We ran r²SCAN on La2O3 in P-3m1 (A-type structure, in shear on (0001) along [-12-10], other stresses relaxed) (remark: the indices depend on the axes' setting, which may be turned 180° about c from the usual one) and found that its length of the most stretched La–O bond at 17.5% shear strain is 3.330 Å and its length of the most stretched La–O bond at 21% shear strain is 3.483 Å.